First-principles data

We ran r2SCAN meta-GGA on an O vacancy with extra NH, near the a-HfO₂/a-Al₂O₃ interface (0.1 Å into the amorphous Al2O3 from interface 1) (remark: one site in one model; this method missed its lab check) and found that its N–H interatomic distance, q = 0 is 1.029 Å, its harmonic N-H stretching-mode wavenumber (q = 0) is 3330 cm⁻¹, its N-H stretching-mode wavenumber including anharmonicity, charge state 0 is 3180 cm⁻¹, its harmonic ν̃(N–D) for defect charge 0 is 2433 cm⁻¹ and its anharmonic stretch wavenumber of the N-D bond, charge 0 is 2352 cm⁻¹.